DFT results

Formula	Symmetry	System	Functional	Remark	Result	measured
monoclinic Ag$_2$CuSiSTe$_3$	Cm, #8	-	DFT (r2SCAN)	-	volume 26 A^3/atom	-
rhombohedral ordered Lu$_2$Si$_{1.5}$Ge$_{0.5}$O$_7$	R$\bar{3}$m, #166	-	MACE-MPA-0 (machine-learned potential)	-	shear modulus (VRH average) 116.3 GPa; modulus of elasticity (Hill average) 295.7 GPa; elastic constant C$_{11}$ 369.1 GPa; elastic constant C$_{12}$ 131.0 GPa; elastic constant C$_{13}$ 158.0 GPa; elastic constant C$_{33}$ 306.5 GPa	-
AuPTe2	Pm	-	rev-vdW-DF2	-	computed bandgap energy 0.0 eV	-
orthorhombic CuAu$_3$Ag$_2$In$_4$Sn$_2$	Amm2, #38	-	DFT (r2SCAN)	-	volume 22 A^3/atom	-
monoclinic BaZrSn$_2$O$_7$	C2, #5	-	hybrid DFT (HSE06)	-	average Sn-site bond length (4 nearest neighbors) 1.950 angstrom	-
hcp Mg	P63/mmc	-	DFT-PBEsol	without LO-TO splitting	highest optical phonon frequency at Γ 253 cm⁻¹	highest zone-centre phonon 7.23 THz (hcp, 290 K, Γ3+ mode, from force-constant fit to measured phonon data)
FeNbF6	Fm-3m	spins alternating (311) planes	vdW-DF2	doubtful: it includes the strain energy of another functional's geometry	total energy with respect to the ferromagnetically initialised solution 124.0 meV per Fe atom	-
rhombohedral La$_3$Au$_3$Bi$_2$AsH$_3$	R3, #146	-	DFT (r2SCAN)	-	formation energy -0.8 eV per atom	-